| crystal | symmetry | method | density [g/cm³] | energy above competing phases [meV/atom] | cohesive energy [eV/atom] | states at Fermi level [per eV per atom] |
|---|---|---|---|---|---|---|
| Ir24Zn24B | Pm | r2SCAN | 15.23 | 36 | 4.53 | 0.30 |